* Pt7BiSb2 (I4/mmm, tetragonal): r2SCAN atomic volume 19 Å^3/atom